Simulation summary

tetragonal Sb1 Sc4 Te4 (I4/m), keeping the Sc₄AsTe₄ lattice
functional: r2SCAN
theoretical bandgap: 0.00 eV